formula & space group & system & functional & result & experiment \\
\hline
Ag₂Bi₂O₂SSe & P4mm, No. 99 & P_Se center, substitution level 1/4 & HSE06+D3(BJ) & computed widest gap in the density of states around E_F 0.595 eV; computed HOMO-LUMO gap 0.000 eV; total magnetic moment per cell 1 Bohr magnetons; max. atomic spin moment m_s 0.402 Bohr magnetons & - \\
rutile GeO₂ & - & Se_Ge center, doped with 6.25% selenium & HSE & computed widest gap in the density of states around E_F 2.949 eV; computed HOMO-LUMO gap 2.949 eV & undoped GeO2 (rutile, P42/mnm): band gap 4.68 eV \\